Calculated properties

We ran r2SCAN-D4//ωB97X-D3(BJ) on gaseous FeCp2 (name: bis(cyclopentadienyl)iron) and found that its VIE is 6.60 eV and its adiabatic ionization energy is 6.50 eV.

When gaseous HfCl3Br (name: bromotrichlorohafnium) is calculated with r2SCAN-D4//ωB97X-D3(BJ) (remark: not checked against measurements), the VIE is 10.76 eV, the adiabatic ionization energy is 10.74 eV, the vertical EA is 0.56 eV, the adiabatic electron affinity Eea is 1.16 eV and the anion vertical electron detachment energy (VEDE) is 2.29 eV.

We ran PBE0-D3(BJ)//ωB97X-D3(BJ) on gaseous Fe(C2H4)(CO)4 (name: tetracarbonyl(ethylene)iron) (remark: not checked against measurements; the double hybrid and the other functionals disagree) and found that its VIE is 8.23 eV, its adiabatic ionization energy is 7.42 eV and its adiabatic EA with the anion optimized to a complex of weakly interacting fragments is 1.16 eV.

We ran r2SCAN-D4//ωB97X-D3(BJ) on gaseous ZnEtF (name: ethylfluorozinc) (remark: this method's mean absolute error is over its lab check's limit) and found that its VIE is 10.29 eV.

When gaseous HI (name: hydrogen iodide) is calculated with PBE0-D3(BJ)//ωB97X-D3(BJ), the VIE is 10.25 eV.

When gaseous HfCl3(NiPr2) (name: trichloro(diisopropylamido)hafnium) is calculated with PBE0-D3(BJ)//ωB97X-D3(BJ) (remark: not checked against measurements), the VIE is 8.54 eV, the adiabatic ionization energy is 8.07 eV, the adiabatic electron affinity Eea is 0.60 eV and the anion vertical electron detachment energy (VEDE) is 1.57 eV.

When gaseous Hdmamp (name: 1-dimethylamino-2-methyl-2-propanol) is calculated with PBE0-D3(BJ)//ωB97X-D3(BJ), the VIE is 8.30 eV and the adiabatic ionization energy is 7.26 eV.

We ran PBE0-D3(BJ)//ωB97X-D3(BJ) on gaseous TeO2(OH)2 (name: dihydroxodioxotellurium) (remark: not checked against measurements) and found that its VIE is 11.45 eV, its adiabatic ionization energy is 10.84 eV, its vertical EA is 1.18 eV, its adiabatic electron affinity Eea is 2.41 eV and its anion vertical electron detachment energy (VEDE) is 3.82 eV.

We ran ωB97M-V//ωB97X-D3(BJ) on gaseous (SiCl3)2O (name: hexachlorodisiloxane) and found that its VIE is 11.81 eV, its adiabatic ionization energy is 10.88 eV and its adiabatic electron affinity Eea is 0.73 eV.

When gaseous TaCl5(CO) (name: carbonylpentachlorotantalum) is calculated with ωB97M-V//ωB97X-D3(BJ) (remark: not checked against measurements; far from the other functionals), the VIE is 10.97 eV.

When gaseous SiMe3(NEtMe) (name: (ethylmethylamino)trimethylsilane) is calculated with B2GP-PLYP-D3(BJ)//ωB97X-D3(BJ) (remark: not checked against measurements), the VIE is 7.89 eV and the adiabatic ionization energy is 7.42 eV.

When gaseous SrH (name: strontium monohydride) is calculated with CCSD(T)//ωB97X-D3(BJ) (remark: not checked against measurements), the VIE is 5.30 eV, the adiabatic ionization energy is 5.28 eV, the vertical EA is 0.89 eV, the adiabatic electron affinity Eea is 0.93 eV and the anion vertical electron detachment energy (VEDE) is 0.95 eV.